Simulation summary

Calculations on intermetallic V3Pt (Pm-3m) with PBEsol+DMFT yield a maximum long-time d-shell magnetic moment in the paramagnetic phase of 0.472 μ_B, a largest instantaneous d-shell moment m_inst of 1.967 μ_B and a quasiparticle mass renormalisation of 1.464.
Calculations on intermetallic Ta4IrMg3 (Pmmm) (constrained to the Ta4IrZn3 lattice) with DFT (r2SCAN) yield a mean nearest-neighbour (NN) spacing of 2.776 angstrom and an average of the 12 shortest interatomic distances from the Mg site of 2.825 angstrom.
With hybrid DFT (HSE06), we obtain for Ga4Al3NAs6 (R3m) (constrained to the Ga4Al3NP6 lattice) a calculated E_g of 0.69 eV.
With DFT-PBEsol, we obtain for K2TeBr4I2 (C2/m) (-3% biaxial strain in the (010) plane, other dimensions held) a harmonic mean of the directional hole effective masses of 0.794 m_0, a strain energy per atom of 6.609 meV/atom and a half-trace of the in-plane stress tensor (compression negative) of -1.054 GPa.